| compound | symmetry | system | method | remark | result | observed |
|---|---|---|---|---|---|---|
| TaCo$_2$ intermetallic | Cmcm, orthorhombic | at the lattice parameters of TaRh$_2$ | r²SCAN | - | average DOS within approximately ±0.2 eV of the Fermi level 0.911 states/eV per atom; spin polarisation near the Fermi level 3.58 %; largest atomic spin magnetic moment 1.632 Bohr magnetons | - |
| Cu2In | I4/mmm | - | AM05 | - | formation enthalpy 0.05 eV per atom | Cu2In (η, P63/mmc): formation enthalpy -24 kJ/mol |
| molybdenum vanadium selenide Mo$_2$VSe$_6$ | C2/m, monoclinic | - | r²SCAN+rVV10 | - | average DOS within approximately ±0.2 eV of the Fermi level 0.405 states/eV per atom; spin polarisation near the Fermi level 44.16 %; largest atomic spin magnetic moment 1.064 Bohr magnetons | - |
| Au$_2$CoSn intermetallic | F-43m, cubic | - | SCAN | doubtful: it includes the strain energy of another functional's geometry | formation enthalpy 0.07 eV per atom | - |